Computed values

1. triclinic CuHgMn2O6 [No. 2]: HSEsol formation energy from the elements -1.24 eV per atom
2. rhombohedral ordered Mg0.8Hg0.2S [No. 160]: r2SCAN+rVV10 density 3.29 g/cm^3, signed distance to the hull of all other phases (positive above) 61 meV/atom, cohesive energy 3.69 eV per atom
3. rhombohedral Sc(OH)3 [No. 148]: HSE06 calculated Eg 7.16 eV
4. monoclinic Ba3Ge2As4 [No. 14]: r2SCAN+rVV10 density 5.19 g/cm^3, signed distance to the hull of all other phases (positive above) -2 meV/atom, cohesive energy 3.97 eV per atom
5. hexagonal SrCo2Ga3 [No. 191], (11-21) surface plane: r²SCAN work function Φ 3.32 eV
6. monoclinic CsO3 [No. 14]: r2SCAN+U (remark: the magnetic order is undecided) magnetization M 0.00 μB per atom
7. orthorhombic BaNi2Si2 [No. 63]: r²SCAN hyperbolic window width ΔE 0.00 eV, chroma √(a*² + b*²) 5, lightness in CIE L*a*b* colour space 73, red–green coordinate a* 1, b* (yellowness/blueness) 5, lowest plasma energy ħω_p over all polarisations 2.92 eV
8. La4Ni3O10 [I4/mmm]: r²SCAN (remark: the magnetic order is undecided) magnetization M 0.05 μB per atom
9. monoclinic Y4NCl5 [No. 12]: r2SCAN, with a whole hole N K-edge XANES first-peak cross section (full core hole) 2.243 Mb, N K-edge first-peak energy with a full core hole 398.4 eV, first inflection point of the N K-edge with a full core hole 397.9 eV, photon energy of the most intense N 1s NEXAFS resonance with a full core hole 398.4 eV
10. tetragonal Ca4Zn2N [No. 141]: r2SCAN, from the Fermi surface mean plasma frequency 2.60 eV
11. monoclinic Dy3NiSn3 [No. 12]: r²SCAN formation energy from the elements -0.77 eV per atom
12. cubic La2Pt2O7 [No. 227]: HSE06 HSE06 BTE lattice thermal conductivity κL in the best-conducting direction at room temperature 13.09 W/m·K
13. BiSb2Se4 [Cmcm]: r2SCAN+rVV10 magnetization M 0.00 μB per atom
14. La2O2(O2) [P21/m], no spin: r2SCAN0 calculated Eg 6.19 eV
15. monoclinic La2NiRhO6 [No. 14]: Meep, on r2SCAN with the gap of HSE06 photomask dense-line image contrast 100 %, mask-induced best-focus difference between two pitches 13.6 nm
16. rhombohedral Nb2CuAl3 [No. 166], (11-20) surface plane: r2SCAN+rVV10 work function Φ 4.60 eV